At the HSE06 level, CuInSi$_2$As$_4$ [I-4, #82] shows a theoretical direct gap E$_g$^dir of 1.44 eV and a bandgap calculated with spin–orbit coupling (SOC) of 1.31 eV.